First-principles data

SnPtSc, (10-10)-oriented film, thickness ≈ 8 Å; TM; calculated band gap: 0.0 eV
NiLa3Si3 in Imm2, (010) slab, 6.5 Å slab; DFT-HSE06; calculated band gap: 0.0 eV
MnMg4STe4 in I-4, (100) slab, 14.7 Å slab; HISS; calculated band gap: 2.0 eV
Rb2MgClBr3 in Immm, (100) surface, 5.0 Å film; HSE12+SOC; calculated band gap: 5.2 eV